DFT results

Within HSE06 (relaxed in HSE06), a substitutional fluorine impurity (F_O) in amorphous InGaZnO₄ (O site with Ga–O = 1.89 Å, Zn–O = 2.07, 2.15 Å and In–O = 2.13 Å before defect formation) (remark: a learned potential made the glass; not checked against measurements; one site in one model) is found to have a Fermi level, counted upwards from the conduction band minimum, at which the ion takes two electrons and parts into a neutral O vacancy and a distant ion (charge +1) of 0.65 eV.